Computed values

crystal & space group & theory & nearest neighbours (Cu–F) [Å] & nearest neighbours (Sr–F) [Å] \\
\hline
orthorhombic SrCuF$_4$ & Cmc2$_1$, no. 36 & r2SCAN & 1.86 & 2.48 \\